At the r2SCAN meta-GGA level, BaSrNb2O7 (Cmc2_1) shows a cell volume per atom of 14.5 Å3/atom.